When the reaction cyclo[CCCHCHCH]* → CHCHCCCH* on Co/Si-terminated CoSi(100) precovered with 16.2 Si per nm² (simulation cell of 1.17 nm² in the surface plane) is calculated with RPBE//rev-vdW-DF2 (remark: not checked against measurements; the surface itself rearranges; the layer rearranges into a lower form than its reference; an adsorbed state may be short-lived; the layer is metastable), the ΔrE for separately adsorbed species is 1.23 eV.